Computed values

We ran GGA-PBEsol on oxygen-site beryllium (BeO) (3-fold site) in Pb₃O₄ (Pbam) (1 out of 16) and found that its computed gap between filled and empty levels is 0.115 eV. When aluminum-site titanium (TiAl) in 3R-CuAlO₂ (1 out of 16) is calculated with HISS, the computed gap between filled and empty levels is 3.698 eV, the net spin moment of the cell is 1 μB and the largest spin moment on one atom is 0.777 μB. We ran PBEsol0 on calcium-site sodium (NaCa) (site 3 of 3) in Ca₅ZnO₆ (C2/m) (1 out of 20) and found that its computed gap between filled and empty levels is 0.000 eV, its net spin moment of the cell is 1 μB and its largest spin moment on one atom is 0.122 μB. When neutral antisite sodium on the potassium sublattice (NaK) in KNa₂Ag₃P₂ (R3̄m) (periodic cell with 32 atoms) is calculated with LDA, the computed gap between filled and empty levels is 0.127 eV. We ran HSE on sulfur-site bismuth (BiS) (next to 4 Cd) in ordered Cd₀.₅Hg₀.₅S (P3m1) (1 out of 16) (remark: doubtful: the moment doesn't fit the electron count, so bands are partly filled on this k-mesh) and found that its computed gap between filled and empty levels is 0.000 eV, its net spin moment of the cell is 1.5 μB and its largest spin moment on one atom is 0.428 μB. When Ag₆SiSO₈ (I4₁/amd) is calculated with PBE0, the computed gap between filled and empty levels is 1.717 eV. We ran SCAN+rVV10 on copper-site gallium (GaCu) in anti-ReO3 Cu₃N (1 out of 24) and found that its computed gap between filled and empty levels is 0.000 eV. When Bi substituting for S in Ag2In2STe3 (C2) (1 in 4) is calculated with r2SCAN+SOC, the computed gap between filled and empty levels is 0.000 eV. When a neutral vacant gallium site (VGa) (site 1 of 2) in ordered In₀.₇₅Ga₀.₂₅Te₀.₅Se₀.₅ (P3m1) (periodic cell with 48 atoms) is calculated with LDA, the computed gap between filled and empty levels is 0.000 eV. We ran r2SCAN+D3(BJ)-ATM on vanadium-site zirconium (Zr_{V}) in V₂SiO₅ (I4₁/amd) (1 out of 8) and found that its computed gap between filled and empty levels is 0.033 eV. When In2Al6SnSb7 (Imm2) (middle pair) is calculated with SCAN+rVV10, the computed gap between filled and empty levels is 0.000 eV. We ran r²SCAN on Al substituting for Sn (site 3 of 6) in Sn6Ge3Si5 (Cm) (1 in 18) and found that its computed gap between filled and empty levels is 0.000 eV. We ran MN15 on neutral antisite phosphorus on the indium sublattice (PIn) in ordered In₀.₂Al₀.₈P₀.₂As₀.₈ (Imm2) (periodic cell with 50 atoms) and found that its computed gap between filled and empty levels is 1.809 eV. When As substituting for Se in InSbSe2 (R-3m) (1 in 14) is calculated with HSE, the computed gap between filled and empty levels is 0.000 eV. We ran HSE on NaSrVF₆ (P312) and found that its computed gap between filled and empty levels is 3.724 eV and its largest spin moment on one atom is 1.663 μB. When MgSnFeF6 (C2) is calculated with HSE03, the computed gap between filled and empty levels is 3.441 eV and the largest spin moment on one atom is 3.553 μB. When Li17CoO18 (R3m) (far pair) is calculated with HSE, the computed gap between filled and empty levels is 1.369 eV and the net spin moment of the cell is 10 μB. We ran HSE on a neutral native silver interstitial (Agᵢ) in Ca₂AgN (Cmcm) (periodic cell with 32 atoms) and found that its computed gap between filled and empty levels is 0.000 eV. We ran SCAN on neutral antisite arsenic on the hafnium sublattice (AsHf) in YHfCoAs₂ (P6₃mc) (periodic cell with 30 atoms) and found that its computed gap between filled and empty levels is 0.000 eV. When a neutral vacant strontium site (Va_{Sr}) (site 1 of 2) in Sr₃VN₃ (Cmcm) (periodic cell with 28 atoms) is calculated with DD-RSH-CAM, the computed gap between filled and empty levels is 0.994 eV, the net spin moment of the cell is 2 μB and the largest spin moment on one atom is 0.674 μB. We ran HSE on a neutral In interstitial in In3Ga3As2Sb4 (P3m1) (36-atom cell) and found that its computed gap between filled and empty levels is 0.000 eV. When a neutral Ti vacancy (site 3 of 5) in BaTi5O11 (P21/c) (68-atom cell) is calculated with DD-PBE0, the computed gap between filled and empty levels is 1.889 eV, the net spin moment of the cell is 2 μB and the largest spin moment on one atom is 0.773 μB. When V substituting for Ti (site 1 of 4) in Ti4Pt4Ge3Si (R3m) (1 in 12) is calculated with r2SCANh, the computed gap between filled and empty levels is 0.866 eV, the net spin moment of the cell is 1 μB and the largest spin moment on one atom is 1.493 μB. We ran GGA-PBEsol on sulfur-site bromine (BrS) (next to 2 Ag and 2 Pt) in Pt₂AgS₄ (P2/m) (1 out of 16) and found that its computed gap between filled and empty levels is 0.000 eV.